Simulation summary

HISS run on rhombohedral lanthanum aluminate [R3̄c, rhombohedral], V_La defect, spin magnetic moments of 2 and 1 μB in charge states -1 and -2, respectively (remark: from an extrapolated curve; such barriers missed their lab check, and real ones can be far lower) finished: classical capture barrier from the configuration-coordinate curves (electron capture at charge -1) = 2.16 eV, Marcus capture barrier (electron capture at charge -1) = 2.22 eV, classical capture barrier from the configuration-coordinate curves (hole capture at charge -2) = 0.01 eV, Marcus capture barrier (hole capture at charge -2) = 0.02 eV
DFT (r2SCAN) run on rutile tin dioxide, Ca_Sn defect, spin magnetic moments of 3 and 2 μB in charge states +1 and 0, respectively (remark: the spin is unsure; a lower electronic state was found; one charge would lose its carrier to a band; from an extrapolated curve; such barriers missed their lab check, and real ones can be far lower) finished: classical capture barrier from the configuration-coordinate curves (electron capture at charge +1) = 2.36 eV
hybrid DFT (HSE06) run on wurtzite AlN [P63mc], Ga on Al's site next to a vacancy of N, net spin 0 μB at charge +1 and 1 μB at charge 0 (remark: from an extrapolated curve; such barriers missed their lab check, and real ones can be far lower) finished: classical capture barrier from the configuration-coordinate curves (electron capture at charge +1) = 0.15 eV
DFT (r2SCAN) run on silicon-I, Au_Si–Naᵢ complex, spin magnetic moments of 1 and 0 μB in charge states +1 and 0, respectively (remark: the spin is unsure; from an extrapolated curve; such barriers missed their lab check, and real ones can be far lower) finished: classical capture barrier from the configuration-coordinate curves (hole capture at charge 0) = 0.01 eV, Marcus capture barrier (hole capture at charge 0) = 0.01 eV
HISS run on β-silicon nitride, C_Si–V_N complex, 3-fold Si-coordinated N site, mean distance 1.73 Å, total magnetic moment 1 μB for q = 0 and 0 μB for q = -1, metastable configuration for q = -1 (remark: such barriers missed their lab check, and real ones can be far lower) finished: classical capture barrier from the configuration-coordinate curves (electron capture at charge 0) = 0.14 eV, Marcus capture barrier (electron capture at charge 0) = 0.05 eV, Marcus capture barrier (hole capture at charge -1) = 2.02 eV
hybrid DFT (HSE06) run on alpha-Al2O3 [R-3c], Hg on Al's site, net spin 1 μB at charge 0 and 0 μB at charge -1 (remark: the carrier changes its orbital on the way; from an extrapolated curve; such barriers missed their lab check, and real ones can be far lower) finished: classical capture barrier from the configuration-coordinate curves (hole capture at charge -1) = 0.13 eV
DFT (r2SCAN) run on cubic magnesium oxide [Fm3̄m, cubic], C_O defect, spin magnetic moments of 2 and 3 μB in charge states +2 and +1, respectively (remark: one charge is never the lowest (negative U); the carrier changes its orbital on the way; one vibration describes it poorly; from an extrapolated curve; such barriers missed their lab check, and real ones can be far lower) finished: classical capture barrier from the configuration-coordinate curves (electron capture at charge +2) = 0.02 eV, classical capture barrier from the configuration-coordinate curves (hole capture at charge +1) = 0.95 eV
HISS run on 4H-silicon carbide, S_C–V_Si complex, hk configuration, Si(h) and C(k) sites, total magnetic moment 1 μ_B for q = +1 and 2 μ_B for q = 0 (remark: the spin is unsure; may be a broken-symmetry spin state; such barriers missed their lab check, and real ones can be far lower) finished: classical capture barrier from the configuration-coordinate curves (hole capture at charge 0) = 0.91 eV, Marcus capture barrier (hole capture at charge 0) = 0.97 eV